When a Se atom occupying a C lattice site in 4H-silicon carbide [No. 186] (4H structure, uncharged defect at the h site of the C sublattice, mean over all directions) is calculated with HSE06 (partly with r2SCAN force constants) + T-matrix and Boltzmann transport (remark: the same calculation in r2SCAN missed its lab check; from a small supercell, whose images affect the defect strongly), the kL (300 K, defect conc. 1e17 cm⁻³) is 468 W/m·K, the lattice thermal conductivity at 300 K for a defect concentration of 1 × 10¹⁸ cm⁻³ is 442 W/m·K, the phonon thermal conductivity at 300 K and a defect density of 1 × 10¹⁹ cm⁻³ is 338 W/m·K and the 300 K lattice thermal conductivity at a defect density of 1E20 cm-3 is 175 W/m·K.